Computed values

## yttrium silicide (YSi2), (110) thin film, about 8 Å thick, with La for the outermost Y
HSE results
computed band gap: 0.0 eV

## CaZnAsCl in R-3m, nanosheet, 2 layers
rVV10 results
computed band gap: 0.7 eV

## BaMnP2Se8 in P-3
Hartree-Fock results
largest spin moment on one atom: 4.580 μB

## intermetallic Mg9La16Y2 in C2/m, close pair
r2SCAN+SOC results
density of states within about 0.4 eV of the Fermi level: 1.152 states/eV per atom